Hf$_6$Se$_5$S (P$\bar{6}$2m) by LAK (remark: doubtful: it includes the strain energy of another functional's geometry) -> E$_{mix}$ (ref. HfSe and HfS, both P63/mmc) 9.61 meV per atom
Hf3SeS2 (Cmcm) by LAK (remark: doubtful: it includes the strain energy of another functional's geometry) -> E$_{mix}$ (ref. HfSe and HfS, both P63/mmc) 18.96 meV per atom